Simulation summary

compound; space group; case; functional; remark; result
a-In–Ga–Zn–O with cation ratio In:Ga:Zn = 2:1:3; -; "Ga atom (bonded to 4 O; to 5 O without the defect; 2.28 Å from the defect) at an O vacancy (charge +2; the missing O was bonded to 1 In, 1 Ga and 2 Zn; nearest metals Zn at 2.2 Å, Ga at 2.3 Å, Zn at 2.4 Å, In at 2.6 Å and Zn at 3.4 Å)"; LAK on r2SCAN geometries; "such values missed their lab check; a learned potential made the glass"; gallium-71 quadrupolar coupling C_Q 17.7 MHz
a-In–Ga–Zn–O with cation ratio In:Ga:Zn = 2:1:2; -; "O atom (bonded to 1 Ga and 3 Zn; 2.62 Å from the defect) at an O vacancy (charge +2; the missing O was bonded to 1 In and 3 Zn; nearest metals Zn at 1.9 Å, Zn at 2.4 Å, Zn at 2.4 Å, In at 2.6 Å and Zn at 3.1 Å)"; LAK on r2SCAN geometries; "such values missed their lab check; a learned potential made the glass"; C_Q(¹⁷O) 3.10 MHz
HNMe2 adsorbed on hydroxylated MgO(111), with 13.1 bridging OH per nm²; -; undissociated, 1.09 molecules/nm²; r2SCAN+rVV10; -; d_min(H···O) for N-H···O hydrogen bonds donated by the adsorbate 2.22 Å
gaseous PO(OH); -; name: hydroxooxophosphorus; binary-encounter-Bethe (BEB) theory on G0W0 levels//ωB97X-D3(BJ); not checked against measurements; "rate coefficient for ionization by electron impact (Maxwell–Boltzmann distribution, k_BT_e = 2 eV) 7.2e-17 m³/s; rate coefficient for ionization by electron impact (Maxwell–Boltzmann distribution, k_BT_e = 3 eV) 7.7e-16 m³/s; rate coefficient for ionization by electron impact (Maxwell–Boltzmann distribution, k_BT_e = 5 eV) 6.1e-15 m³/s; rate coefficient for ionization by electron impact (Maxwell–Boltzmann distribution, k_BT_e = 10 eV) 3.7e-14 m³/s"
NO(ads) on C6H6-precovered Mo(110) with a C6H6 areal density of 1.7 × 10^14 cm⁻²; -; 1.75 nm² surface supercell; rev-vdW-DF2; -; "shortest N–Mo bond length between adsorbate and surface 1.99 Å; shortest O–Mo bond length between adsorbate and surface 2.07 Å; N–O bond distance in the adsorbate 1.47 Å"
hafnon (HfSiO4); -; hafnium-site lanthanum, charge 0, spin 1/2, about C1 symmetry, nucleus: O with 1 Si at 1.66 Å and 2 Hf at 2.18 to 2.29 Å, 2.25 Å from the atom with the most spin; HSE06; the defect's images may have set the spin's place; "¹⁷O isotropic hyperfine coupling constant -53.6 MHz; uniaxial hyperfine constant b of the oxygen-17 nucleus (A∥ = a + 2b) -55.8 MHz; oxygen-17 quadrupole coupling constant (QCC) 4.07 MHz; asymmetry parameter of the electric-field-gradient (EFG) tensor 0.85; site spin magnetisation (Voronoi-cell integration) 0.333 electrons; spin-up minus spin-down s occupation in the atom's PAW sphere 0.009 electrons"
HfO2; Pca21, orthorhombic; hafnium-site magnesium, total magnetization (μB): 1 for q = +1, 0 for q = 0, metastable minimum for q = 0; HSE06; the same atoms are lower as another defect; "offset ΔQ of the potential energy curve minima for charge states +1 and 0 3.05 amu^½ Å; maximum ionic displacement between the +1 and 0 charge states 0.16 Å"
the reaction Ru(Me-amd)2(CO)2* → Ru(Me-amd)(CO)2* + Me-amd* on Ru(10-15) precovered with 17.7 Si per nm²; -; 1.69 nm² cell, Me-amd: N,N'-dimethylacetamidinate; RPBE//rev-vdW-DF2; "the surface itself rearranges; the layer is metastable; DFT didn't follow the whole path; it binds differently on the clean surface; the clean surface's cell may differ in width"; transition-state energy relative to that on the clean surface, both referenced to the gas phase 2.19 eV
model 4 of SiO2 on polar 4H-SiC surfaces; -; "C atom (bonded to 1 C at 1.65 Å and 3 Si at 1.91 to 1.94 Å; 1.3 Å from the defect's centre; 1.3 Å into the 4H-SiC from the interface at the Si face (0001) of 4H-SiC) at a regular C-C bond with added O (charge 0; 0.5 Å into the 4H-SiC from the interface at the Si face (0001) of 4H-SiC) in a stack"; PBEsol ΔSCF on HSE06 geometries; "atoms' shifts narrowly missed their lab check; one small model of the interface; a bond of the stack has broken; the named bond stays whole, and another breaks"; "C 1s binding energy shift with respect to the same atom without the defect -0.07 eV; initial-state C 1s binding energy shift relative to the same atom in the defect-free structure -0.05 eV; final-state component of the C 1s CLS vs. the same atom in the defect-free cell -0.02 eV"
the gas-phase dissociation MoCl3(OEt) → MoCl2(OEt) + Cl; -; -; CCSD(T)//ωB97X-D3(BJ); not checked against measurements; BDE(0 K) 3.34 eV
antipolar o-ZrO2 (Pbca) with 6.25% of cation sites occupied by La and 6.25% by Ta; -; epitaxially strained to the (001) plane of the polar phase at 0% biaxial strain, in its own lowest-energy orientation, single Zr28La2Ta2O64 SQS; LDA; not checked against measurements; ΔE vs. polar Pca21 film -12.9 meV per formula unit
reaction AlCpCl* → Al(Cp)* + Cl* on Al/Cu-terminated θ-CuAl2(101); -; -; rev-vdW-DF2; this method puts whole depositions too far uphill; surface reaction energy ΔE, each adsorbate in its own cell -0.04 eV
SiH2I2(ad) → SiH2I(ad) + I(ad) on RuSi(110) (CsCl prototype, Ru/Si-terminated) with CO precoverage 6.2 nm⁻²; -; 0.97 nm² surface supercell; r2SCAN+rVV10//rev-vdW-DF2; "the same calculation in rev-vdW-DF2 missed its lab check on clean surfaces' barriers; it may split as it lands; the saddle has no imaginary mode on a rigid slab"; activation barrier relative to the adsorbed reactant 1.22 eV
layered hexagonal (held flat) AlN with In on 8.33% of the cation sites and Gd on 8.33% of the cation sites; -; stress-free, one quasi-random Al40In4Gd4N48 cell; HSE06 on r2SCAN+rVV10 geometries; not checked against measurements; ΔE relative to wurtzite 276.7 meV per formula unit
IrAl; Pm-3m, cubic; randomly distributed substitutional F on Ir sites, concentration 24% on the iridium sublattice, 11.8 per 100 sites overall; PBEsol; "the lattice partly rebuilt itself on relaxing; not fully relaxed"; "minimum F–F nearest-neighbor distance 2.15 Å; closest F···Ir contact 2.31 Å; closest F···Al contact 1.77 Å; minimum Ir–Ir nearest-neighbor distance 2.78 Å; closest Ir···Al contact 2.36 Å; minimum Al–Al nearest-neighbor distance 2.67 Å"
Si–N bond cleavage in Si(NH2)F2-N(SiH3)2 (a silicon nitride cluster model) by HF2⁻ with NH4⁺ in aqueous solution; -; reactants plus 3 explicit H2O, preformed etchant complex conc. 1 M, associative mechanism; ωB97M-V/SMD//B3LYP-D4; "this method missed its lab check; the change with temperature is unreliable; probably overstates the barrier, as another protonated group would leave first; ωB97M-V's Si-N barriers are far below those from measured etch rates"; "ΔG‡ at 80 °C (maximum rise in G from the reactants or any prior minimum) 42.9 kJ/mol; log10 of the pseudo-first-order Eyring rate constant per bond in s⁻¹ at 80 °C and 1 mol/L preassociated etchant 6.5"
amorphous In-Zn-O with In:Zn = 5:1; -; "In atom (bonded to 5 O; 2.64 Å from the defect) at interstitial H (charge -1; as a hydroxyl; nearest metals In at 2.6 Å, In at 2.7 Å, In at 2.7 Å, In at 3.0 Å and In at 3.1 Å)"; HSE06 on r2SCAN geometries; "such values missed their lab check, which had only other elements; a learned potential made the glass; it may ionize in a larger cell; metals trap two of the electrons, and in HSE06 such forms are almost never as stable as charge +1; includes a lasting rearrangement of the glass"; C_Q(¹¹⁵In) -243 MHz
RuAl; Pm-3m, cubic; vacancy-assisted chromium migration, Ru-site substitutional–vacancy pair, vacancy also on the Ru site; optB86b-vdW on r2SCAN geometries; not checked against measurements; binding energy of the solute–vacancy pair (positive values mean binding) 0.05 eV
bare Rh(111); -; "band of the symmetric Rh-C stretch of C bonded to O and three Rh (mixed with the motion of the slab's own bonds; one mode per cell) at the reacting site after the step Ni(CO)4 → Ni(CO)3* + CO*, 1.0 nm² cell"; r2SCAN+rVV10; "such values missed their lab check in r2SCAN+rVV10; the product may have lower forms"; harmonic normal-mode frequency 387 cm-1
Si(001) with an overlayer of Si2N2O; -; "Si atom (bonded to 4 N at 1.69 to 1.89 Å; 2.8 Å from the defect's centre; 0.9 Å into the amorphous Si2N2O from the interface) at an N vacancy (charge +1; 3.2 Å into the amorphous Si2N2O from the interface) in a stack"; HSE06 ΔSCF; "atoms' shifts narrowly missed their lab check; one small model of the interface; the frozen core made Si's shifts 12% too large in test molecules; includes this model's interface dipole"; Si 2p binding energy shift with respect to the average in the interior of defect-free silicon 3.19 eV
partially F-terminated AlN(0001) (three F to every four top Al atoms); -; "surface Al atom (bonded to 3 N; 2.1 Å below the adsorbate-free surface's top heavy atom) beside intact adsorbed GaMe3, θ = 1.00 nm⁻²"; HSE06 ΔSCF on r2SCAN+rVV10 geometries; "its lab check passed, but had no case like this; the slab has an unscreened polarization field; the slab's own field lowers the top's lines by roughly 0.55 eV against the substrate's; its calibration, in a metal, may not carry over; at best metastable, as a reacted form is lower; a bond of the surface opens"; BE(Al 2p3/2) relative to E_vac of the surface prior to adsorption (single-line experimental calibration) 80.84 eV
wurtzite Zn0.67Mg0.33O doped with In (4.17% of cation sites), charge-compensated by cation vacancies (2.08% of cation sites); -; stress-free, one Zn29Mg16In2O48 SQS, homogeneous ferroelectric reversal along the path through the layered-hexagonal nonpolar reference; r²SCAN; "the same calculation in r2SCAN+rVV10 missed its lab check; real films switch at far lower fields"; "intrinsic coercive field from the maximum slope of the switching path, forward 9.4 MV/cm; theoretical intrinsic coercivity from the steepest slope of the polarization-reversal path, backward 8.1 MV/cm"
ZrO2; P21/c, monoclinic; baddeleyite, a < b < c, β = 99°, uniaxial tensile stress along [100]; r²SCAN; -; "tensile Cauchy stress σ at a strain of 1% 2.21 GPa; tensile Cauchy stress σ at a strain of 2.5% 5.74 GPa; tensile Cauchy stress σ at a strain of 5% 11.7 GPa; tensile Cauchy stress σ at a strain of 7.5% 17.3 GPa; tensile Cauchy stress σ at a strain of 8.8% 19.9 GPa; tensile Cauchy stress σ at a strain of 10% 22.4 GPa"
reaction cyclo[CCHCHCHCH]* → cyclo[CCCHCHCH]* + H* on Mo/N-terminated β-Mo2N(001); -; -; harmonic transition-state theory on rev-vdW-DF2; this method missed its lab check on barriers; "log10 k_f(200 °C) in s⁻¹ 8.4; log10 k_f(300 °C) in s⁻¹ 9.2; log10 k_f(400 °C) in s⁻¹ 9.9; lg(k_rev/s⁻¹) at 300 °C, site-normalised, unit coverages 7.1"
layer of atomic O on the Si-terminated tetragonal MoSi2(112) surface; -; O at a coverage of 9.7 × 10¹⁸ atoms m⁻²; RPBE on rescaled rev-vdW-DF2 geometries; "the same calculation in rev-vdW-DF2 missed its lab check on pure metals; the layer reconstructs the surface, and other reconstructions may be lower; metastable, as a structure with another adatom moved lies lower"; per-O average adsorption energy relative to gaseous H2O minus gaseous H2, negative if exothermic -0.84 eV
(001)-stacked superlattice of perovskite-structured SrTiO3 and SrZrO3; -; 3/1 periodicity in cation planes, stress-free cell of Pc symmetry; r2SCAN+rVV10; "not checked against measurements; its symmetry isn't settled"; "VBM O fraction 0.98; fractional contribution of titanium to the conduction band edge 0.90; fractional contribution of oxygen to the conduction band edge 0.07"
the gas-phase protolysis Pt(CH3)CpI2 + HI → PtCpI3 + CH4; -; -; PBE0-D3(BJ)//ωB97X-D3(BJ); the same calculation in ωB97M-V missed its lab check on transition metals' reaction enthalpies; enthalpy of reaction at 298 K -82.8 kJ/mol
adsorbate-free rutile-type TiO2(110); -; ordered monolayer of the thiol C11H25NS (R-SH → RS* + H*, R = 11-aminoundecyl, H* on a surface anion); rev-vdW-DF2; "not checked against measurements; sensitive to the slab's thickness; a small difference, which magnifies errors; at one density or more, not every molecule is bonded to the surface; at one density or more, protons moved, so the layer isn't quite the equation's product"; reaction energy ΔE_r per molecule inserted into the monolayer (from 3.49 to 5.23 molecules/nm², negative if downhill) -1.3 eV
an As dangling bond (backed by three Ga) near the interface of HfO2 on GaAs(110); -; 1.2 Å into the GaAs from interface 2, the lower (110) face of GaAs against HfO2, total charge 0, reaction: As• + HCl → As-Cl + H; HSE06; "one path at one site in one model; not checked against measurements"; asymptotic reaction energy (separated reactants to separated products) 2.26 eV
aqueous-phase deprotonation [Cu(C3H4N2)2(H2O)4]²⁺ → [Cu(C3H4N2)2(OH)(H2O)2]⁺ + H⁺ + H2O; -; ligand, in any protonation state: imidazole; PBE0-D3(BJ)/SMD//B3LYP-D4 with no outer waters and a literature proton hydration energy; "the same calculation in ωB97M-V/SMD missed its lab check; the method's mean absolute error on like measurements is 4.1 log units"; acid dissociation exponent at 25 °C 7.4
wurtzite GaN; -; fluorine at an interstitial site paired with a gallium monovacancy, total magnetic moment 1 μB for q = -1 and 0 μB for q = -2; DD-r2SCAN; such values missed their lab check; "emission bandwidth at 0 K for electron capture by a center of charge -1 0.41 eV; photoluminescence linewidth at 0 K for recombination of a valence-band hole with the defect in charge state -2 0.37 eV"
clean (110) surface of tantalum; -; "surface Ta atom (bonded to 10 Ta, and to O and C of the adsorbate; 0.1 Å above the adsorbate-free surface's top heavy atom; one of 5 alike) beside the adsorbed product of the step W(CO)5* → W(CO)4* + CO* (earlier: W(CO)6 dissociates at its bond to CO), θ = 0.81 nm⁻²"; r2SCAN+rVV10; the product may have lower forms; "smallest bond length d(Ta–Ta) 2.78 Å; length of the longest tantalum–tantalum bond 3.39 Å; substrate–adsorbate bond distance d(Ta–O) 2.17 Å; substrate–adsorbate bond distance d(Ta–C) 2.45 Å"